SevenNet-l3i5 (machine-learned potential) gives inverse Heusler Mn2RuSn [F-43m] (-1.5% biaxial strain in the (111) plane) a V/N of 15 Å^3/atom.